DFT results

With DFT (r2SCAN), we obtain for the (100) Sn2B2O7 surface (space group #12) a surface energy of 0.92 J m-2. Calculations on Ta37Se30 (space group #6) (ISPIN = 1) with r2SCAN+rVV10 yield a mean atomic volume of 20.2 Å3/atom. With r2SCAN+rVV10, we obtain for CsGaC7Sb2 (space group #12) a magnetic moment per atom of 0.00 μ_B/atom. Calculations on Ba3PtO (space group #221) with r2SCAN+rVV10 yield a B_0 of 46 GPa. With DFT (r2SCAN), we obtain for Fe6Al7 (space group R-3m) a root mean square Fermi velocity of 1.39 10⁵ m/s, an a-axis plasma energy ħω_p of 1.00 eV, a ħω_p,b of 1.00 eV and an unscreened plasma frequency along c of 0.93 eV. Calculations on Ti5C3N (space group #160) with DFT (r2SCAN) (remark: the magnetic order is undecided) yield a magnetic moment per atom of 0.12 μ_B/atom. With HSEsol, we obtain for w-boron nitride a theoretical band gap E_g of 6.36 eV. Measurements on BN (hexagonal, P63/mmc) find a band gap of 6.4 eV (approximate). Calculations on Hf5TiN5 (space group #12) with DFT (r2SCAN) yield a modulus of rigidity (G) of 139 GPa and an E of 351 GPa. Calculations on the (001) surface plane of reedmergnerite (NaSi3BO8) with band alignment in G0W0 (on r2SCAN's bands) yield a G0W0 ionization potential of the most stable surface of 10.61 eV and a depth of the G0W0 quasiparticle conduction band edge below the vacuum level of 1.53 eV. With a search for surface states (r2SCAN+rVV10), we obtain for MgBe4Se2S3 (space group #44) (remark: may differ on a face or cut of like energy) a theoretical energy range of the band gap covered by surface states of 0.08 eV, a theoretical energy by which filled surface states extend into the bandgap of 0.00 eV and a theoretical extent of unoccupied surface states into the band gap of 0.08 eV. Calculations on the (11-1) Nd2Re3B6 surface (space group #15) with RPBE yield an E_ads(O) from RPBE of -1.48 eV, an E_ads(C) from RPBE of 0.98 eV and a carbon adsorption energy minus oxygen adsorption energy calculated with the RPBE functional of 2.46 eV. With DFT (r2SCAN), we obtain for HfSi8N12 (space group #11) a magnetic moment per atom of 0.00 μ_B/atom. With DFT (r2SCAN), we obtain for Mg2Ta2W4Ru3 (space group I4/mmm) an E_form of -0.15 eV atom⁻¹. Calculations on iron sesquioxide (space group #61) with r2SCAN+U yield a magnetic moment per atom of 0.00 μ_B/atom. Experimentally, Fe2O3 (γ (maghemite), cubic) has a saturation moment per atom of 0.48 μB. Calculations on (NH4)8(ClO4)(IO4)7 (space group #1) with HSE06+D3 yield a theoretical electronic band gap E_g with SOC included of 4.17 eV, a density ρ of 2.98 g/cc and an energy relative to competing phases of 352 meV/atom. With hybrid DFT (HSE06), we obtain for Ag2PbSe3 (space group #9) a theoretical direct gap E_g^dir of 0.10 eV and a theoretical electronic band gap E_g with SOC included of 0.00 eV. With DFT (LDA), we obtain for SrCa2Cu2ZnSi3 (space group #63) an average energy of a set of vacancies of 1.98 eV. With DFT (r2SCAN), we obtain for lanthanum(III) sulfide (space group #122) a magnetic moment per atom of 0.00 μ_B/atom. Calculations on Sc3ZrP4 (space group P63/mmc) with DFT (r2SCAN) yield a magnetic moment per atom of 0.00 μ_B/atom. With DFT (r2SCAN), we obtain for NaBe4P3 (space group #63) an E_form of -0.45 eV atom⁻¹. Calculations on Y3O4F (space group #166) with DFT (r2SCAN) yield a density ρ of 5.44 g/cc, an energy relative to competing phases of 42 meV/atom and a cohesive energy (E_coh) of 7.03 eV atom⁻¹. Calculations on the (001) Ba4Sb2Te surface (space group #62) with r2SCAN+rVV10 yield an ionization energy of 2.12 eV. Calculations on Nb4WCN4 (space group #38) with DFT (r2SCAN) yield a mean atomic volume of 10.8 Å3/atom. Calculations on BaCaCo2Si2 (space group #51) with DFT (r2SCAN) yield a mean atomic volume of 22.9 Å3/atom. With DFT-PBEsol, we obtain for Ni3Ge2 (space group #51) a modulus of rigidity (G) of 84 GPa and an E of 217 GPa. With r2SCAN+rVV10, we obtain for CaHgTe2 (space group Pa-3) a magnetic moment per atom of 0.00 μ_B/atom. Calculations on B on C's site in RbScAl4CTeSe5 (space group Cm) with the study of a defect (r2SCAN+rVV10, against HSE06's band edges) yield a defect formation energy E_f (E_F at midgap, most favorable chemical potentials) of 0.78 eV. Calculations on NaZr7Si7Te7 (space group #69) with DFT (r2SCAN) yield a magnetic moment per atom of 0.00 μ_B/atom. With DFT (r2SCAN), we obtain for LaY2Pt9 (space group R-3m) an E_form of -1.03 eV atom⁻¹. With DFT (r2SCAN), we obtain for Ni5Ge2Si3 (space group P21/c) a density ρ of 6.98 g/cc, an energy relative to competing phases of 31 meV/atom, a cohesive energy (E_coh) of 4.88 eV atom⁻¹ and a total density of states (TDOS) at E_F of 0.27 per eV per atom. Calculations on Rb17BaMg9OF35 (space group #107) with r2SCAN+rVV10 yield a mean atomic volume of 15.8 Å3/atom. With DFT (r2SCAN), we obtain for Y23AgAl8O48 (space group #1) a theoretical band gap E_g of 1.17 eV.